Relaxed structures from a DFT study of P (Cmce); black-phosphorus-type structure, axes a < c < b, in tension along [100]

They can include metastable forms, forms that only their symmetry keeps from distorting, and reference structures, such as a clean host or a free molecule. Many lattices were held, and may come from another functional.

The crystal (P), relaxed in r2SCAN+rVV10 with its tensile strain held at 1% and its other strains free:
{"group": "Cmce", "cell": {"a": 3.333, "b": 10.665, "c": 4.432}, "sites": [["P", "8f", 0, 0.0993, 0.0845]]}

The crystal (P), relaxed in r2SCAN+rVV10 with its tensile strain held at 2.5% and its other strains free:
{"group": "Cmce", "cell": {"a": 3.383, "b": 10.631, "c": 4.38}, "sites": [["P", "8f", 0, 0.0997, 0.0834]]}

The crystal (P), relaxed in r2SCAN+rVV10 with its tensile strain held at 5% and its other strains free:
{"group": "Cmce", "cell": {"a": 3.465, "b": 10.565, "c": 4.286}, "sites": [["P", "8f", 0, 0.1006, 0.0811]]}

The crystal (P), relaxed in r2SCAN+rVV10 with its tensile strain held at 7.5% and its other strains free:
{"group": "Cmce", "cell": {"a": 3.548, "b": 10.475, "c": 4.178}, "sites": [["P", "8f", 0, 0.1018, 0.0781]]}

The crystal (P), relaxed in r2SCAN+rVV10 with its tensile strain held at 10% and its other strains free:
{"group": "Cmce", "cell": {"a": 3.63, "b": 10.376, "c": 4.077}, "sites": [["P", "8f", 0, 0.103, 0.0755]]}

The crystal (P), relaxed in r2SCAN+rVV10 with its tensile strain held at 12.5% and its other strains free:
{"group": "Cmce", "cell": {"a": 3.713, "b": 10.283, "c": 3.989}, "sites": [["P", "8f", 0, 0.1041, 0.0737]]}

The crystal (P), relaxed in r2SCAN+rVV10 with its tensile strain held at 15% and its other strains free:
{"group": "Cmce", "cell": {"a": 3.795, "b": 10.216, "c": 3.916}, "sites": [["P", "8f", 0, 0.1048, 0.0727]]}

The crystal (P), relaxed in r2SCAN+rVV10 with its tensile strain held at 17.5% and its other strains free:
{"group": "Cmce", "cell": {"a": 3.878, "b": 10.185, "c": 3.862}, "sites": [["P", "8f", 0, 0.1051, 0.9275]]}

The crystal (P), relaxed in r2SCAN+rVV10 with its tensile strain held at 20% and its other strains free:
{"group": "Cmce", "cell": {"a": 3.96, "b": 10.143, "c": 3.815}, "sites": [["P", "8f", 0, 0.1054, 0.5727]]}

The crystal (P), relaxed in r2SCAN+rVV10 with its tensile strain held at 22.5% and its other strains free:
{"group": "Cmce", "cell": {"a": 4.043, "b": 10.099, "c": 3.772}, "sites": [["P", "8f", 0, 0.1055, 0.9265]]}

The crystal (P), relaxed in r2SCAN+rVV10 with its tensile strain held at 30% and its other strains free:
{"group": "Cmce", "cell": {"a": 4.29, "b": 9.815, "c": 3.615}, "sites": [["P", "8f", 0, 0.107, 0.9171]]}

The crystal (P), relaxed in r2SCAN+rVV10 with its tensile strain held at 27.5% and its other strains free:
{"group": "Cmce", "cell": {"a": 4.208, "b": 9.908, "c": 3.672}, "sites": [["P", "8f", 0, 0.1066, 0.5797]]}

The crystal (P), relaxed in r2SCAN+rVV10 with its tensile strain held at 25% and its other strains free:
{"group": "Cmce", "cell": {"a": 4.125, "b": 9.988, "c": 3.722}, "sites": [["P", "8f", 0, 0.1063, 0.9232]]}

The crystal (P), relaxed in rev-vdW-DF2 with its tensile strain held at 1% and its other strains free:
{"group": "Cmce", "cell": {"a": 3.364, "b": 10.497, "c": 4.319}, "sites": [["P", "8f", 0, 0.1031, 0.0773]]}

The crystal (P), relaxed in rev-vdW-DF2 with its tensile strain held at 2.5% and its other strains free:
{"group": "Cmce", "cell": {"a": 3.414, "b": 10.46, "c": 4.258}, "sites": [["P", "8f", 0, 0.1036, 0.0757]]}

The crystal (P), relaxed in rev-vdW-DF2 with its tensile strain held at 5% and its other strains free:
{"group": "Cmce", "cell": {"a": 3.497, "b": 10.379, "c": 4.154}, "sites": [["P", "8f", 0, 0.1046, 0.0728]]}

The crystal (P), relaxed in rev-vdW-DF2 with its tensile strain held at 7.5% and its other strains free:
{"group": "Cmce", "cell": {"a": 3.58, "b": 10.281, "c": 4.051}, "sites": [["P", "8f", 0, 0.1058, 0.07]]}

The crystal (P), relaxed in rev-vdW-DF2 with its tensile strain held at 10% and its other strains free:
{"group": "Cmce", "cell": {"a": 3.663, "b": 10.198, "c": 3.961}, "sites": [["P", "8f", 0, 0.1068, 0.4319]]}

The crystal (P), relaxed in rev-vdW-DF2 with its tensile strain held at 12.5% and its other strains free:
{"group": "Cmce", "cell": {"a": 3.747, "b": 10.125, "c": 3.891}, "sites": [["P", "8f", 0, 0.1075, 0.0672]]}

The crystal (P), relaxed in rev-vdW-DF2 with its tensile strain held at 15% and its other strains free:
{"group": "Cmce", "cell": {"a": 3.83, "b": 10.089, "c": 3.833}, "sites": [["P", "8f", 0, 0.1078, 0.0672]]}

The crystal (P), relaxed in rev-vdW-DF2 with its tensile strain held at 17.5% and its other strains free:
{"group": "Cmce", "cell": {"a": 3.913, "b": 10.051, "c": 3.786}, "sites": [["P", "8f", 0, 0.1082, 0.9326]]}

The crystal (P), relaxed in rev-vdW-DF2 with its tensile strain held at 20% and its other strains free:
{"group": "Cmce", "cell": {"a": 3.996, "b": 10.012, "c": 3.732}, "sites": [["P", "8f", 0, 0.1085, 0.9325]]}

The crystal (P), relaxed in rev-vdW-DF2 with its tensile strain held at 22.5% and its other strains free:
{"group": "Cmce", "cell": {"a": 4.08, "b": 9.945, "c": 3.672}, "sites": [["P", "8f", 0, 0.1089, 0.9314]]}

The crystal (P), relaxed in rev-vdW-DF2 with its tensile strain held at 27.5% and its other strains free:
{"group": "Cmce", "cell": {"a": 4.246, "b": 9.753, "c": 3.558}, "sites": [["P", "8f", 0, 0.1102, 0.4247]]}

The crystal (P), relaxed in rev-vdW-DF2 with its tensile strain held at 30% and its other strains free:
{"group": "Cmce", "cell": {"a": 4.329, "b": 9.694, "c": 3.49}, "sites": [["P", "8f", 0, 0.1104, 0.9219]]}

The crystal (P), relaxed in rev-vdW-DF2 with its tensile strain held at 25% and its other strains free:
{"group": "Cmce", "cell": {"a": 4.163, "b": 9.827, "c": 3.618}, "sites": [["P", "8f", 0, 0.1098, 0.4274]]}

The crystal (P), relaxed in rev-vdW-DF2 with its tensile strain held at 23.65% and its other strains free:
{"group": "Cmce", "cell": {"a": 4.118, "b": 9.89, "c": 3.65}, "sites": [["P", "8f", 0, 0.1094, 0.9292]]}

The crystal (P), relaxed in optB88-vdW with its tensile strain held at 1% and its other strains free:
{"group": "Cmce", "cell": {"a": 3.371, "b": 10.706, "c": 4.438}, "sites": [["P", "8f", 0, 0.1008, 0.0815]]}

The crystal (P), relaxed in optB88-vdW with its tensile strain held at 2.5% and its other strains free:
{"group": "Cmce", "cell": {"a": 3.421, "b": 10.67, "c": 4.385}, "sites": [["P", "8f", 0, 0.1012, 0.0802]]}

The crystal (P), relaxed in optB88-vdW with its tensile strain held at 5% and its other strains free:
{"group": "Cmce", "cell": {"a": 3.505, "b": 10.597, "c": 4.289}, "sites": [["P", "8f", 0, 0.1021, 0.0776]]}

The crystal (P), relaxed in optB88-vdW with its tensile strain held at 7.5% and its other strains free:
{"group": "Cmce", "cell": {"a": 3.588, "b": 10.51, "c": 4.183}, "sites": [["P", "8f", 0, 0.1032, 0.0746]]}

The crystal (P), relaxed in optB88-vdW with its tensile strain held at 10% and its other strains free:
{"group": "Cmce", "cell": {"a": 3.672, "b": 10.442, "c": 4.091}, "sites": [["P", "8f", 0, 0.104, 0.0723]]}

The crystal (P), relaxed in optB88-vdW with its tensile strain held at 12.5% and its other strains free:
{"group": "Cmce", "cell": {"a": 3.755, "b": 10.378, "c": 4.008}, "sites": [["P", "8f", 0, 0.1047, 0.0707]]}

The crystal (P), relaxed in optB88-vdW with its tensile strain held at 15% and its other strains free:
{"group": "Cmce", "cell": {"a": 3.839, "b": 10.329, "c": 3.938}, "sites": [["P", "8f", 0, 0.1052, 0.0698]]}

The crystal (P), relaxed in optB88-vdW with its tensile strain held at 17.5% and its other strains free:
{"group": "Cmce", "cell": {"a": 3.922, "b": 10.302, "c": 3.89}, "sites": [["P", "8f", 0, 0.1054, 0.5699]]}

The crystal (P), relaxed in optB88-vdW with its tensile strain held at 20% and its other strains free:
{"group": "Cmce", "cell": {"a": 4.006, "b": 10.273, "c": 3.849}, "sites": [["P", "8f", 0, 0.1055, 0.5703]]}

The crystal (P), relaxed in optB88-vdW with its tensile strain held at 22.5% and its other strains free:
{"group": "Cmce", "cell": {"a": 4.089, "b": 10.235, "c": 3.807}, "sites": [["P", "8f", 0, 0.1055, 0.5708]]}

The crystal (P), relaxed in optB88-vdW with its tensile strain held at 27.5% and its other strains free:
{"group": "Cmce", "cell": {"a": 4.256, "b": 10.044, "c": 3.702}, "sites": [["P", "8f", 0, 0.1067, 0.5764]]}

The crystal (P), relaxed in optB88-vdW with its tensile strain held at 30% and its other strains free:
{"group": "Cmce", "cell": {"a": 4.339, "b": 9.995, "c": 3.638}, "sites": [["P", "8f", 0, 0.1065, 0.0787]]}

The crystal (P), relaxed in optB88-vdW with its tensile strain held at 25% and its other strains free:
{"group": "Cmce", "cell": {"a": 4.172, "b": 10.123, "c": 3.756}, "sites": [["P", "8f", 0, 0.1063, 0.5739]]}
